transition-state theory on rev-vdW-DF2//r²SCAN+rVV10 (no better than guessing on published processes) predicts that the initial uptake of (1-ethyl-1,4-cyclohexadiene)(ethylbenzene)ruthenium with no inhibitor on Mo(110) (clean) vs. a-SiO2 (4.1 OH nm⁻²) (precursor gas at 10 Pa) (remark: this method missed its lab check on sticking probabilities; first steps on ideal surfaces, not a film's selectivity; one patch of a glass that a learned potential made; the limits are for a further step that takes 1 s or no time; the reference surface relaxed to a lower form; the slab has a lower form; this approach missed its lab check on selectivity; uptake on Mo(110) may be too high; uptake on SiO2 is rough) has a lower limit of log10 of the uptake rate on Mo(110) over that on SiO2 (150 °C) of 0.5, a lower limit of log10 of the uptake rate on Mo(110) over that on SiO2 (250 °C) of 1.4, a lower limit of log10 of the uptake rate on Mo(110) over that on SiO2 (350 °C) of 2.1, a upper limit of log10 of the uptake rate on Mo(110) over that on SiO2 (150 °C) of 6.6, a upper limit of log10 of the uptake rate on Mo(110) over that on SiO2 (250 °C) of 9.2 and a upper limit of log10 of the uptake rate on Mo(110) over that on SiO2 (350 °C) of 9.3.